Q: What does SevenNet-l3i5 (machine-learned potential) give for HfTa₂SiC₄ (space group R3m, No. 160)?
A: The shear modulus (VRH average) is 65.26 GPa, the Hill-averaged Young's modulus is 180.4 GPa, the c11 is 392.1 GPa, the c12 is 229.5 GPa, the c13 is 165.3 GPa and the c33 is 393.9 GPa.

Q: What does LDA give for TaMoN₂ (space group Pmma, No. 51)?
A: The average DOS within approximately ±0.2 eV of the Fermi level is 0.459 states/eV per atom.

Task: estimate the EAM (force field) result for TiTaNiAl5 (space group P2) (remark: doubtful: it relaxed to a cell whose proportions differ from the given one's by over 8%).
Answer: compression modulus 95 GPa

Task: estimate the TASK result for BaLi2GeS4 (space group P-42c).
Answer: theoretical Eg 2.49 eV
Measurements on BaLi2GeS4 (tetragonal, I-42m) find a band gap of 3.66 eV.

Q: What does SevenNet-l3i5 (machine-learned potential) give for LaYZn₂Ga₂ (space group P3̄m1, No. 164) (remark: without LO-TO splitting)?
A: The maximum zone-center phonon frequency (no LO-TO splitting) is 182 cm^-1.

Task: estimate the SevenNet-0 (machine-learned potential) result for Hf2ZrSiSe8 (space group P-42m).
Answer: V/N 23.0 Å³ per atom

Q: What does HSE06 give for MnSnS₃ (space group P2₁/m, No. 11) (spins alternating (010) planes)?
A: The theoretical lowest direct bandgap is 0.359 eV and the max. atomic spin moment ms is 4.280 μB.

Q: What does WC give for HfGe2 (space group I4/mmm)?
A: The average DOS within approximately ±0.2 eV of the Fermi level is 0.825 states/eV per atom and the mean magnitude of the group velocity on the Fermi surface is 4.689 10⁵ m/s.

Task: estimate the rMS-RPBEl result for TaNb9 (space group P4/mmm) (remark: doubtful: the k-mesh, or the interpolation on it, may be too coarse).
Answer: average DOS within approximately ±0.2 eV of the Fermi level 1.583 states/eV per atom

Q: What does EAM (force field) give for FeCoPd₄Ni₁₀ (space group C2/m, No. 12) (+0.5% uniaxial strain along [010])?
A: The strain energy is 0.137 meV atom⁻¹ and the stress along the uniaxial loading direction (positive for tension) is 0.714 GPa.

Q: What does PBEsol give for LiLa₂CuO₂S₂ (space group P4̄m2, No. 115)?
A: The lattice parameter along the a axis is 3.956 Å, the c lattice constant is 8.423 Å, the mass per unit volume is 5.599 g/cc and the average nearest-neighbor distance is 2.363 Å.

Q: What does MACE-MPA-0 (machine-learned potential) give for ordered NaBr₀.₅I₀.₅ (space group Imma, No. 74)?
A: The E_f is -1.54 eV/atom.